Simulation summary

- the aqueous cleavage of the Si-O bond of Si(OH)3-OSi(OH)3 (a cluster model of SiO2) by acid hydrolysis with H3O⁺, 6 further explicit waters, etchant at 1 mol/L, associative path: r2SCAN-D4/SMD//B3LYP-D4 (remark: this method missed its lab check; probably too high, as the hydronium must stay beside the bond) ΔG$_{RC}$ relative to isolated reactants (T = 25 °C) 0.2 kJ mol⁻¹, free energy ΔG of the reaction intermediate referenced to infinitely separated reactants (adduct, 25 °C) 46.9 kJ mol⁻¹, free energy at 25 °C of the transition state TS2 for Si–O cleavage with 2-fold H transfer relative to the reactants at infinite separation 68.9 kJ mol⁻¹, ΔG$_{PC}$ relative to isolated reactants (T = 25 °C) 18.3 kJ mol⁻¹
- molybdenum (Im$\bar{3}$m, cubic), (100) cleavage through a layer of substitutional Ag on Mo sites, 2.52 Ag per nm² or 1 per 4 primitive cells of the plane, neutral cell, cut between atomic planes 1.58 Å apart, with Ag on the relaxed surface after cleaving: r²SCAN (remark: r2SCAN probably overstates the clean faces' magnetism) work function Φ (of the face with Ag) 3.8 eV
- HfZrO4 (Pc), Al on Zr's site next to Y on Zr's site, polar orthorhombic phase, Hf and Zr in alternate (001) planes, charge -1, spin 1/2, about C1 symmetry: PBEsol on HSE06 geometries (remark: this charge is never the stable one) total net spin on aluminum atoms -0.01 electrons, total net spin on hafnium atoms -0.01 electrons, total net spin on oxygen atoms 1.01 electrons, total net spin on yttrium atoms 0.00 electrons, total net spin on zirconium atoms 0.00 electrons
- amorphous InGaZnO4 with 6.9 OH per nm², band of the bend of OH bonded to Ga and In (the higher in wavenumber of 2 such; one mode per cell) at the reacting site before the step O-H* + O-HfCl3* → (O)2HfCl2* + HCl (earlier: HfCl4 binds at O-H and loses Cl as HCl), 1.2 nm² cell: PBEsol (remark: not checked against measurements; one small patch, and a learned potential made the glass; rough, from few k-points) infrared intensity per cell, sum of the two in-plane polarizations 210 km/mol
- N_O defect near the interface between amorphous HfO$_{2}$ and the amorphous In$_{3}$GaZn$_{2}$O$_{8}$ beneath it, 2.6 Å into the amorphous In3GaZn2O8 from interface 1, at a site bonded to 3 In + 1 Zn: HSE06 (remark: one site in one model) total spin moment in charge state +2 1 Bohr magnetons, nearest-neighbor distance of the N atom, to O, charge state +2 1.329 Å, atomic charge of N in the intrinsic atomic orbital basis, charge state +2 -0.45 e, Hirshfeld spin moment of the N atom carrying the most spin, charge state +2 0.57 Bohr magnetons
- reaction [Ba(H$_{2}$O)$_{9}$]²⁺ + C$_{2}$H$_{3}$O$_{2}$⁻ ⇌ [Ba(C$_{2}$H$_{3}$O$_{2}$)(H$_{2}$O)$_{8}$]⁺ + H$_{2}$O in aqueous solution, ligand, in any protonation state: acetate: PBE0-D3(BJ)/SMD//B3LYP-D4 with 12 explicit outer waters (remark: the same calculation in ωB97M-V/SMD missed its lab check; the method's mean absolute error on like measurements is 3.3 log units) binding constant expressed as log10 K at 25 °C 4.0
- SiO$_{2}$(101) (α-cristobalite, 4.9 single silanols/nm²), reaction O-Zr(NMe2)3* + H2 → O-ZrH(NMe2)2* + HNMe2 (co-reactant's ligand exchange; following O-H* + Zr(NMe2)4 → O-Zr(NMe2)3* + HNMe2; the grafted Zr is bonded to one O and one OH of the surface), 1.63 nm² cell: HSE06-D3(BJ)//r2SCAN+rVV10 (remark: the starting surface has a lower form) calculated E$_{gap}$ (thin slab, incl. surface states, before reaction) 4.57 eV, E$_{HOMO}$ (slab, vs. vacuum, before reaction) -5.61 eV, lowest unoccupied energy level of the starting slab with respect to vacuum -1.03 eV, calculated energy gap of the thin slab including surface states at the reaction's saddle point 4.50 eV, calculated gap between the highest occupied and lowest unoccupied levels of the reacted thin slab (surface states included, any gaseous product removed) 4.76 eV, vacuum-aligned highest occupied eigenvalue of the slab in the final state without any gas-phase product -5.80 eV
- AlI$_{3}$(a) → AlI$_{2}$(a) + I(a) on Al-terminated Al$_{3}$Ti(110) predosed to a coverage of 8.6 Br atoms/nm², 1.4 nm² cell: rev-vdW-DF2 (remark: this method missed its lab check on clean surfaces' barriers; the layer has a lower arrangement that the search missed; the surface itself rearranges; counts from the reactant's rearranged layer; the top may be too high, as its layer is in a higher form than the reactant's; may include a further rebuilding of the surface; it binds differently on the clean surface) ΔE$_{TS}$ relative to the clean surface (gas-phase reference for both) 3.24 eV